First-principles data

ZrNb2C3 (space group I4/mmm) | r²SCAN | energy above competing phases 34 meV/atom | states at Fermi level 0.32 per eV per atom
CsAsO$_{3}$ (space group P2$_{1}$/c, monoclinic) | r²SCAN | formation energy -1.67 eV per atom
chernovite-(Y) (yttrium arsenate) | fully quasi-harmonic phonons in HSE06 (with r2SCAN's k-mesh correction) | mean linear thermal expansion at 300 K in the full quasi-harmonic approximation by HSE06 4.4 10⁻⁶/K
post-titanite CaGe$_{2}$O$_{5}$ | r2SCANh | static dielectric constant 9.8 [expt.: CaGe2O5 (phase not stated): static permittivity = 10.9 (ceramic, at 10 GHz)]
CsGaOF2 (space group Pbcm), (100) surface | r²SCAN | surface energy 0.24 J/m²
Ba$_{3}$FeMoTcO$_{9}$ (space group P4mm, tetragonal) | r²SCAN | net magnetic moment 0.03 μB per atom
Sc$_{2}$Pt$_{6}$Zn$_{11}$ (space group R$\bar{3}$m, rhombohedral) | r²SCAN | density 10.81 g/cm³ | energy above competing phases 124 meV/atom | cohesive energy 3.61 eV/atom | states at Fermi level 0.49 per eV per atom
La$_{3}$Ga$_{2}$Al$_{3}$O$_{12}$ (space group I4$_{1}$/acd, tetragonal) | r²SCAN | formation energy -3.19 eV per atom
Nb2MoSb2AsTe4 (space group I-42m), (101) surface | r2SCAN+rVV10 (remark: may be polar) | surface energy 1.02 J/m²
SrCu$_{2}$Ga$_{8}$ (101) surface (space group I4/mmm, tetragonal) | r²SCAN | work function 3.65 eV
CeTiN$_{2}$ (space group Pnma, orthorhombic) | r²SCAN (remark: the magnetic order is undecided) | largest atomic moment 0.13 μB | magnetisation 0.04 T | size of the spin polarisation at Fermi level 21 % | lead of parallel spins over the best other order 0.8 meV per magnetic atom
Nb$_{2}$SiTe$_{4}$ (space group P2$_{1}$/c, monoclinic) | rev-vdW-DF2 | volume 25.9 Å³ per atom